compound  space group  method  result
wolframite-type scandium tantalate  -  r²SCAN  theoretical direct band gap 4.67 eV
Ce<sub>3</sub>Si<sub>2</sub>  P4/mbm  r²SCAN  theoretical band-gap energy 0.00 eV